First-principles data

| formula | symmetry | system | theory | result |
|---|---|---|---|---|
| 51R-silicon carbide | - | +2% isotropic strain within the (0001) plane | Tersoff (force field) | elastic strain energy 14.67 meV atom⁻¹; ⟨σ∥⟩ (tension positive) 11.21 GPa |
| LiAgSe | P21 | +1.5% isotropic strain within the (001) plane | PBEsol | elastic strain energy 1.447 meV atom⁻¹; ⟨σ∥⟩ (tension positive) 0.914 GPa |
| SrPbZr2O6 | I-42m | -3% isotropic strain within the (001) plane | PBEsol | elastic strain energy 22.54 meV atom⁻¹; ⟨σ∥⟩ (tension positive) -9.014 GPa |
| ordered SrHf0.5Ti0.5O3 | Fm-3m | +1.6% isotropic strain within the (111) plane | MACE-MPA-0 (machine-learned potential) | elastic strain energy 6.540 meV atom⁻¹; ⟨σ∥⟩ (tension positive) 4.904 GPa |
| Ca2TiSiO6 | P4/mmm | +0.5% [110] uniaxial strain | PBEsol | elastic strain energy 0.213 meV atom⁻¹; axial stress under uniaxial loading (tensile positive) 1.634 GPa |
| Al2O3 (aluminum oxide) | R-3 | -0.8% isotropic strain within the (0001) plane | PBEsol | elastic strain energy 2.158 meV atom⁻¹; ⟨σ∥⟩ (tension positive) -4.523 GPa |
| In4AlAs5 | I-4m2 | -0.8% uniaxial strain along [100] | PBE+D3 | elastic strain energy 0.406 meV atom⁻¹; axial stress under uniaxial loading (tensile positive) -0.593 GPa |
| Be3ZnO4 | Amm2 | +1.5% [010] uniaxial strain | MACE-MPA-0 (machine-learned potential) | elastic strain energy 1.305 meV atom⁻¹; axial stress under uniaxial loading (tensile positive) 3.239 GPa |